First-principles data

rhombohedral LaFeO3 (space group R-3c), +1.2% biaxial strain in the (0001) plane by PBEsol+SOC -> total magnetic moment per atom 0.76 Bohr magnetons per atom [expt.: unstrained LaFeO3 (orthorhombic perovskite, Pnma): saturation moment per atom 0.0088 μB (single crystal, in a saturating field, weak ferromagnetic moment of canted antiferromagnet, bulk)]